Zr8Pt2In3Ga3 [I4/mmm] / vdW-DF2 (remark: doubtful: it includes the strain energy of another functional's geometry) / energy of mixing from Zr4PtIn3 and Zr4PtGa3 in the P4/mmm structure 23.24 meV/atom